| Compound | Symmetry | Functional | Energy of formation [eV/atom] | measured |
|---|---|---|---|---|
| GaAl8N9 | P3m1 | r2SCAN | -1.52 | - |
| Ac2SbP | P63/mmc | r2SCAN+rVV10 | -1.53 | - |
| Si39C41 | Cm | HSE06 | -0.23 | - |
| U4Hf5P10 | C2/m | r2SCAN | -1.32 | - |
| KNa3Pd10P20 | P-1 | r2SCAN | -0.49 | - |
| ZnInF3 | Pm-3m | r2SCAN+rVV10 | -2.26 | - |
| TaMoN2 | Pnma | r2SCAN | -0.91 | - |
| SrCe2O4 | R-3m | r2SCAN | -3.43 | - |
| Ta10C9 | C2/m | r2SCAN | -0.69 | TaC0.90 (alloy, γ, Fm-3m): formation enthalpy = -132.8 kJ/mol (298 K) |
| Cs3Ce(PO4)2 | P-3m1 | r2SCAN+U | -2.85 | - |
| Ba2MgTe3 | Pnma | r2SCAN | -1.76 | - |
| HgSn2Ge12As2 | P-3m1 | r2SCAN+rVV10 | 0.01 | - |
| LiHf2N3 | C2/m | r2SCANh | -1.75 | - |
| CuZn7Al7GeP8S8 | R3m | r2SCANh | -0.82 | - |
| Ca2Y7Pd6 | R3 | r2SCAN | -0.70 | - |
| K6FeW2O12 | C2/m | r2SCANh | -2.04 | - |
| Sb2S3 | R-3m | r2SCAN+rVV10 | -0.24 | Sb2S3 (amorphous): formation enthalpy = -35.2 kcal/mol (298 K, orange form) |
| CdBeTe2 | P-4m2 | r2SCAN+rVV10 | -0.43 | - |
| Cs2KGaF6 | R-3m | r2SCAN+rVV10 | -3.10 | - |
| Sr3As2O | P4/mbm | r2SCAN+rVV10 | -1.84 | - |
| AsPSe3 | P21/c | r2SCAN+D4 | -0.11 | - |
| PdAg15 | P-6m2 | r2SCAN+rVV10 | -0.01 | - |
| ordered Hg0.6Cd0.4BeTe2 | Pna21 | r2SCAN+rVV10 | -0.37 | - |
| CdZnBe2Te4 | P21 | r2SCAN+rVV10 | -0.47 | - |
| Sr3Be2O3Te2 | R32 | HSE06 | -2.49 | - |
| Ti12Mo4N15 | I4/mmm | r2SCAN | -1.58 | - |
| ordered Lu6Zr5Ge0.5Si0.5O21 | P1 | r2SCAN | -3.61 | - |
| MnNi3Al4 | Cmmm | r2SCAN | -0.55 | - |
| La8Ti7IrNb8O47F | P1 | r2SCANh | -3.33 | - |
| HfV26 | Im-3m | r2SCAN | 0.00 | - |
| Cr2Zr2SnO12 | Pbcn | r2SCAN | -2.36 | - |
| Mg3CoV4P16O48 | P2 | r2SCAN+U | -2.51 | - |